Computed values

Q: What does binary-encounter-Bethe (BEB) theory on G0W0 levels//ωB97X-D3(BJ) give for gaseous Cu(MeCp)2 (name: bis(methylcyclopentadienyl)copper) (remark: not checked against measurements)?
A: The Maxwellian-averaged ionization rate coefficient at an electron temperature of 2 eV is 1.6e-15 m³/s, the Maxwellian-averaged ionization rate coefficient at an electron temperature of 3 eV is 9.7e-15 m³/s, the Maxwellian-averaged ionization rate coefficient at an electron temperature of 5 eV is 5.1e-14 m³/s and the Maxwellian-averaged ionization rate coefficient at an electron temperature of 10 eV is 2.4e-13 m³/s.

Task: estimate the binary-encounter-Bethe (BEB) theory on G0W0 levels//ωB97X-D3(BJ) result for gaseous Mg(OH)(acac) (name: (acetylacetonato)(hydroxo)magnesium) (remark: not checked against measurements).
Answer: Maxwellian-averaged ionization rate coefficient at an electron temperature of 2 eV 4.7e-16 m³/s, Maxwellian-averaged ionization rate coefficient at an electron temperature of 3 eV 3.7e-15 m³/s, Maxwellian-averaged ionization rate coefficient at an electron temperature of 5 eV 2.4e-14 m³/s and Maxwellian-averaged ionization rate coefficient at an electron temperature of 10 eV 1.3e-13 m³/s